At the r²SCAN+SOC level, Be3ZnS3Se (space group R3m) (remark: doubtful: it includes the strain energy of another functional's geometry) shows a formation energy from the elements of -1.05 eV/atom.
According to r²SCAN, Hf3Ni2Ga (space group P4/mmm) has a formation energy from the elements of -0.39 eV/atom.
At the HSE06 level, Mg3Rh2Ir (space group Cmmm) (remark: doubtful: it includes the strain energy of another functional's geometry) shows a formation energy from the elements of -0.52 eV/atom.
At the LDA level, BaCu3O4 (space group Cmmm) (remark: doubtful: it includes the strain energy of another functional's geometry) shows a formation energy from the elements of -1.37 eV/atom.
According to rVV10, ordered In0.8Ga0.2As (space group R3m) (remark: doubtful: it includes the strain energy of another functional's geometry) has a formation energy from the elements of -0.19 eV/atom.
According to GGA-PBEsol, SnGeO4 (space group P21212) has a formation energy from the elements of -1.68 eV/atom.
At the GGA-PBEsol level, InAl2PSb2 (space group P3m1) shows a formation energy from the elements of -0.12 eV/atom.
At the r²SCAN+D3(BJ) level, LaLu2F3At6 (space group Cm) shows a formation energy from the elements of -2.52 eV/atom.
At the r²SCAN+SOC level, HfNb5N6 (space group P-6m2) shows a formation energy from the elements of -1.39 eV/atom.
At the GGA-PBEsol level, Au3TaSSe3 (space group R3m) shows a formation energy from the elements of -0.31 eV/atom.
At the r²SCAN level, Li3TaTe4 (space group P-43m) shows a formation energy from the elements of -0.80 eV/atom.
At the r²SCAN level, LiCa2NTe (space group P4/mmm) shows a formation energy from the elements of -1.28 eV/atom.
According to HSE06, Y4O (space group Pm-3m) has a formation energy from the elements of -1.06 eV/atom.
At the LDA level, ordered HgSe0.625Te0.375 (space group P3m1) (remark: doubtful: it includes the strain energy of another functional's geometry) shows a formation energy from the elements of -0.14 eV/atom.
At the RPA@r²SCAN level, NaScRuH6 (space group F-43m) shows a formation energy from the elements of -0.41 eV/atom.
At the r²SCAN level, Cu6Ag2Ge (space group Imm2) shows a formation energy from the elements of 0.10 eV/atom.
According to r²SCAN-L, ordered Mg2Si0.5Ge0.5O4 (space group P3m1) has a formation energy from the elements of -2.66 eV/atom.
At the r²SCAN level, Sr2TiSnO6 (space group I4/m) shows a formation energy from the elements of -2.96 eV/atom.
At the LAK level, Hf3RuZn2 (space group P4/mmm) (remark: doubtful: the cell isn't fully relaxed) shows a formation energy from the elements of -0.43 eV/atom.
At the GGA-PBEsol level, PbZn3S2Se2 (space group Pm) shows a formation energy from the elements of -0.58 eV/atom.
At the r²SCAN+rVV10 level, La2NiGe3 (space group Pmm2) shows a formation energy from the elements of -0.86 eV/atom.
According to PET-MAD-S 1.6 (machine-learned potential), Cs2PtH4 (space group I4/mmm) has a formation energy from the elements of -0.46 eV/atom.
According to r²SCAN-L, PbTiS2Se2 (space group P3m1) (remark: doubtful: it includes the strain energy of another functional's geometry) has a formation energy from the elements of -0.67 eV/atom.
According to r²SCAN, CaPbSe2 (space group P4/mmm) has a formation energy from the elements of -1.49 eV/atom.
According to PET-OMAD-S (machine-learned potential), ordered ZnS0.25Te0.75 (space group R3m) has a formation energy from the elements of -0.46 eV/atom.
According to GGA-PBEsol, Y2Pd2Ge (space group Immm) has a formation energy from the elements of -0.91 eV/atom.
At the MACE-MPA-0 (machine-learned potential) level, PbHg4Se4Te (space group I-4m2) shows a formation energy from the elements of -0.23 eV/atom.
According to GGA-PBEsol, Pb3HgSTe3 (space group Pm) has a formation energy from the elements of -0.24 eV/atom.
According to PET-OMat-S (machine-learned potential), TaSb4 (space group C2/c) has a formation energy from the elements of 0.15 eV/atom.
At the SevenNet-l3i5 (machine-learned potential) level, ZnHgSe2 (space group P3m1) shows a formation energy from the elements of -0.43 eV/atom.
At the GGA-PBEsol level, orthorhombic CdP2 shows a formation energy from the elements of -0.12 eV/atom.
According to HSE06, ordered Ti1.5Zr1.5MoC4 (space group P3m1) has a formation energy from the elements of -0.08 eV/atom.